First-principles data

| Crystal | Space group | Method | Result |
|---|---|---|---|
| K2P2O5F2 | C2/c | r2SCAN shifted to the HSE06 gap | optical absorption edge at 1 μm⁻¹ (direct transitions only) 8.11 eV; calculated optical absorption onset relative to E<sub>g</sub> 1.01 eV; optical absorption edge at 10 μm⁻¹ (direct transitions only) 9.14 eV; α<sub>dir</sub>(589 nm) 0.00 per μm; η<sub>max</sub> of an ideal 0.5 μm thick solar cell (direct transitions only) 0.0 % |
| Hf<sub>2</sub>CN | P4/mmm, no. 123 | DFT-r2SCAN | EFG V<sub>zz</sub> (C) 0.15 ×10²¹ V/m²; asymmetry parameter of the electric field gradient at C 0.00; EFG V<sub>zz</sub> (N) -0.43 ×10²¹ V/m²; asymmetry parameter of the electric field gradient at N 0.00; size of the N NMR quadrupolar coupling C<sub>Q</sub> 0.210 MHz; highest N NQR frequency 0.158 MHz |